Crystal & Symmetry & Method & Volume per atom [Å³ per atom] \\
\hline
Ag3PtSbTe4 & P21/c, no. 14 & r2SCAN+rVV10 & 25.0 \\
HfMoCl8 & P2, no. 3 & r2SCAN+U+rVV10 & 26.0 \\
Ti3CrO & Pm-3m, no. 221 & r²SCAN & 13.9 \\
HgZn2O3 & P21 & r2SCAN+rVV10 & 12.9 \\